Within DFT (r2SCAN), Ni4Hg2ZnAl2 (I4/mmm) is found to have a net magnetic moment of 0.00 μB per atom.
Within r2SCAN+rVV10 with HSE06 band edges, Lu (0001) on top of MgO (100) (remark: this method failed a lab check: a barrier's change between two metals on one substrate) is found to have an electron barrier of 1.70 eV and a hole barrier of 5.00 eV.
Within r2SCAN+rVV10 with HSE06 band edges, a MgNb₂O₆ (100)/Ta₃N₅ (001) heterostructure, coincidence cell 2 is found to have a valence offset (film less substrate) of -2.84 eV and a conduction offset (film less substrate) of 0.106 eV.
a ScS (100)/Y₃GaO₆ (110) stack was studied in r2SCAN+rVV10, where its shortest distance across equals 2.12 Å and its interface dipole equals 0.983 eV.
Within DFT (r2SCAN), Co₃Si₅P (No. 164) is found to have a shear modulus of 62 GPa and a Young's modulus of 167 GPa.
YMg (100) on top of BaSnO₃ (100) was studied in r2SCAN+rVV10 with HSE06 band edges (remark: this method failed a lab check: a barrier's change between two metals on one substrate), where its electron barrier equals -0.570 eV and its hole barrier equals 3.15 eV.
Within r2SCAN+rVV10 with HSE06 band edges, WN (0001) on top of InF₃ (011̄2) (remark: this method failed a lab check: a barrier's change between two metals on one substrate) is found to have an electron barrier of 0.995 eV and a hole barrier of 5.44 eV.
Within r2SCAN+rVV10, a BaZnF₄ (010)/tetragonal PbTiO₃ (100) stack is found to have a work of separation of 1.08 J/m², a shortest distance across of 2.04 Å and an interface dipole of -0.134 eV.
Within r2SCAN+rVV10 with HSE06 band edges, a Na₂O (110)/RbH (100) heterostructure is found to have a valence offset (film less substrate) of 0.317 eV and a conduction offset (film less substrate) of 0.00732 eV.
I4/mmm ZrH2(101) on Fm-3m MgO(100) was studied in r2SCAN+rVV10 with HSE06 band edges (remark: this method failed a lab check: a barrier's change between two metals on one substrate), where its electron barrier equals 2.57 eV and its hole barrier equals 4.12 eV.
an In₀.₅Ga₀.₅As/In₀.₂₅Al₀.₇₅As₀.₈₇₅Sb₀.₁₂₅ heterostructure, strained to In₀.₃₇₅Ga₀.₆₂₅As (001) was studied in HSE06 with spin–orbit coupling, where its electron barrier from the first layer into the second equals 0.780 eV, its hole barrier from the first layer into the second equals 0.253 eV, its calculated first layer's gap equals 0.708 eV and its calculated second layer's gap equals 1.74 eV.
Within r2SCAN+rVV10, a FeNi (100)/cubic SrZrO₃ (110) stack (remark: this method failed a lab check: work of separation) is found to have a work of separation of 2.04 J/m².
Fm-3m Ir(111) on P21212 Pd7Se4(010) was studied in r2SCAN+rVV10, where its work of separation equals 2.82 J/m², its shortest distance across equals 2.46 Å and its contact potential equals 0.540 eV.
a GaAs (110)/Bi₂S₃ (100) heterostructure was studied in r2SCAN+rVV10 with HSE06 band edges, where its valence offset (film less substrate) equals 1.55 eV and its conduction offset (film less substrate) equals 1.23 eV.
Ba₃Au on amorphous Al₂O₃ was studied in DFT (r2SCAN) (remark: a learned potential made the glass; this method failed a lab check: effective work function on HfO₂), where its effective work function equals 3.23 eV.
Within r2SCAN+rVV10, a CaTiO₃ (010)/tetragonal ZrO₂ (100) stack is found to have a work of separation of 1.87 J/m², a shortest distance across of 1.88 Å and an interface dipole of 1.07 eV.
PtZr on amorphous Al2O3 was studied in r2SCAN with HSE06 band edges (remark: a learned potential made the glass; doubtful), where its hole barrier equals 4.45 eV.
WTeS/PdSe₂ bilayer was studied in r2SCAN+rVV10 with HSE06 band edges (remark: this method failed a lab check: barrier for holes), where its hole barrier from the lower sheet into the upper equals 0.0528 eV.
Within r2SCAN+rVV10, a Mo (110)/TiW (110) [bcc (110)] stack is found to have a work of separation of 6.53 J/m², a shortest distance across of 2.69 Å and a contact potential of 0.0562 eV.
La₅Si₃Br (No. 193) was studied in r2SCAN+rVV10, where its density equals 5.67 g/cm³, its energy above competing phases equals 42 meV/atom, its cohesive energy equals 5.07 eV/atom and its states at Fermi level equals 0.46 per eV per atom.
an Al (111)/CdF₂ (111) stack was studied in r2SCAN+rVV10 (remark: this method failed a lab check: work of separation), where its work of separation equals 1.07 J/m².
F-43m GaSb(110) on Fm-3m GeTe(110) was studied in r2SCAN+rVV10 with HSE06 band edges, where its valence offset (film less substrate) equals 0.0237 eV and its conduction offset (film less substrate) equals 0.357 eV.
a Cr (111)/hexagonal CdSe (101̄0) stack was studied in r2SCAN+rVV10 (remark: this method failed a lab check: work of separation), where its work of separation equals 2.08 J/m².
Within DFT (r2SCAN), PbYTaO6 (C2/c) is found to have a net magnetic moment of 0.00 μB per atom.
Within a dielectric-dependent hybrid with spin–orbit coupling, a La₀.₅Y₀.₅ScO₃/PbHf₀.₅Ti₀.₅O₃ heterostructure, strained to La₀.₅Y₀.₅ScO₃ (001) is found to have a hole barrier from the first layer into the second of -0.961 eV, a calculated first layer's gap of 6.31 eV and a calculated second layer's gap of 3.26 eV.
I41/amd TiO2(112) on I-42d CuBSe2(101) was studied in r2SCAN+rVV10 with HSE06 band edges, where its valence offset (film less substrate) equals -3.02 eV and its conduction offset (film less substrate) equals -1.77 eV.
a BaSnO₃ (100)/KNbO₃ (100) stack was studied in r2SCAN+rVV10, where its work of separation equals 1.15 J/m², its shortest distance across equals 2.10 Å and its interface dipole equals 2.30 eV.
Fm-3m LiF(100) on Fd-3m Ge(100) was studied in r2SCAN+rVV10, where its work of separation equals 0.329 J/m², its shortest distance across equals 2.67 Å and its interface dipole equals -1.17 eV.
Within r2SCAN+rVV10 with HSE06 band edges, Pt (111) on top of LuN (100) (remark: this method failed a lab check: a barrier's change between two metals on one substrate) is found to have an electron barrier of 0.380 eV and a hole barrier of 0.684 eV.
Within HSE06 with spin–orbit coupling, GaAs0.0625P0.3125Sb0.625/AlP on Al0.55Ga0.45As(110) is found to have an electron barrier from the first layer into the second of -0.158 eV, a hole barrier from the first layer into the second of 1.57 eV, a calculated first layer's gap of 0.625 eV and a calculated second layer's gap of 2.04 eV.
the (100) Hf₂Ta₄N₃ surface (No. 136) was studied in DFT (r2SCAN), where its work function equals 4.65 eV.
PbY₂TiTa₂O₁₂ (No. 4) was studied in DFT (r2SCAN), where its formation energy equals -3.07 eV per atom.